{"formula": "LaSc8", "sg": "I4/mmm", "xc": "r²SCAN", "dNN(Sc–Sc) [Å]": 3.09, "nearest-neighbour La–Sc distance [Å]": 3.37}
{"formula": "AgSbSe₃Sn", "sg": "P2₁/m", "xc": "r2SCAN+rVV10", "C44 [GPa]": 14.6, "C55 [GPa]": 11.8, "C66 [GPa]": 31.5, "C15 [GPa]": -10.2, "C25 [GPa]": -3.7, "C35 [GPa]": -7.2}
{"formula": "HfMnRu2", "sg": "P4/mmm", "xc": "r²SCAN", "d(log moment)/d(log volume)": 0.71, "inverse volume compressibility [GPa]": 201}
{"formula": "HfMnPt₆", "sg": "P4/mmm", "xc": "r²SCAN", "total DOS at the Fermi energy calculated with SOC [per eV per atom]": 0.69, "E_coh with spin-orbit coupling [eV/atom]": 5.83}